the reaction SiH4* → SiH3* + H* on Mo(321) precovered with 10.8 F per nm² (1.11 nm² cell) was studied in r²SCAN+rVV10//rev-vdW-DF2 (remark: the same calculation in rev-vdW-DF2 missed its lab check on clean surfaces' barriers; the saddle has no imaginary mode on a rigid slab; the layer rearranges into a higher form than its reference, and a lower one may exist; the clean surface's value is doubtful), where its energy of the transition state less that on the clean surface, both relative to the gas equals 1.78 eV.

Within LC-ωPBE-D3(BJ)/SMD//B3LYP-D4, rupture of the silicon–oxygen bond of the low-k organosilicate model compound Si(CH$_3$)(OH)$_2$-OSiH$_3$ by the OH⁻ anion in an aqueous medium (explicit solvation by 6 further H2O, 1 mol dm⁻³ etchant, by an associative mechanism) (remark: this method missed its lab check) is found to have a Gibbs energy barrier at 25 °C (largest rise from the reactants or any minimum reached first) of 65.2 kJ/mol and a log10 of the Eyring rate per bond in s⁻¹ (25 °C, 1 mol/L of etchant) of 1.4.

Within DFT-HSE06, the C$_{\mathrm{O}}$-Sn$_{\mathrm{Hf}}$ complex in baddeleyite-type HfO$_2$ (O site type: 3 × Hf at mean 2.08 Å, spin polarization 0 μB at q = +2 and 1 μB at q = +1, metastable minimum used for q = +1) (remark: it has rearranged away from the named sites; one charge is never the lowest (negative U); such energies were too low in their lab check) is found to have a vertical emission energy if radiative (electron capture at charge +2) of 0.11 eV and a vertical photoionization energy (electron release from charge +1) of 2.23 eV.

C on B's site next to a vacancy of B in h-BN in P63/mmc (at the measured lattice, charge 0, spin 1, about Cs symmetry, nucleus: N with 2 B at 1.40 Å, with the most spin) was studied in r²SCAN on HSE06 geometries (remark: not fully relaxed), where its quadrupole coupling eQVzz/h of ¹⁴N equals 3.86 MHz and its net spin on the atom (in its Voronoi cell) equals 0.783 electrons.

Within DFT-r2SCAN, an O atom (bonded to 4 In; 2.58 Å from the defect) at an O vacancy with one H 2.8 Å away (charge -1; as H on metal; the missing O was bonded to 3 In; the metals nearest to the vacant site are In at 1.5 Å, In at 1.9 Å, In at 2.3 Å, In at 2.8 Å and In at 3.4 Å) in amorphous In-Zn-O with In:Zn = 5:1 (remark: not checked against measurements; a learned potential made the glass; metals trap two of the electrons, and in HSE06 such forms are almost never as stable as charge +1; without the cell's charged background, about 0.2 eV higher per unit of positive charge; with the core hole its sign may differ) is found to have an initial-state O 1s binding-energy shift (relative to its element's mean in the defect-free film) of 0.00 eV and an initial-state O 1s binding-energy shift (relative to the same atom without the defect) of 0.11 eV.

A surface Si atom (bonded to Si and 4 Ti, and to Mo of the adsorbate; level with the adsorbate-free surface's top heavy atom; one of 2 alike) beside reacted MoCl5 (split into Cl3Mo (on Si and Ti) and 2 × Cl (on Ti)) on clean (001) face of TiSi$_2$ in the C54 structure (surface coverage 0.64 nm⁻²) was studied in PBEsol ΔSCF on r²SCAN+rVV10 geometries (remark: its lab check passed, but had no case like this; the thin slab distorts; the surface is metastable, as it has a lower form; may be in another magnetic state; other products may be lower), where its core-level Si 2p3/2 binding energy (from the Fermi level, calibrated to one measured line) equals 99.11 eV and its core-level Si 2p3/2 binding-energy shift (relative to the substrate's own line) equals -0.05 eV.

Within rev-vdW-DF2, the band of the C-C stretch of CH2 bonded to two C (mixed with the skeletal bend at CH2 bonded to two C; C-C stretch of CH2 bonded to C and N; one mode per cell) at the reacting site after the step O-H* + SiMe3(NC4H8) → O-SiMe2(NC4H8)* + CH4 on OH-terminated α-cristobalite SiO$_2$(101) with 4.9 single Si-OH groups per nm² (in-plane cell area of 1.6 nm²) (remark: such values missed their lab check in r2SCAN+rVV10; the product may have lower forms) is found to have a harmonic wavenumber of 886 cm-1.

an O adatom on V(110) was studied in DFT-PBEsol (remark: not checked against measurements), where its adsorption energy from the free atom (negative if bound) equals -8.622 eV.